At the HSE06+D3(BJ) level, Ti₂PtS₄Se₂ (C2/m) shows a calculated band-gap energy of 0.58 eV. At the HSE06 level, RbCl₂ (C2/m) (in the CsCl₂ lattice) shows a calculated band-gap energy of 4.33 eV.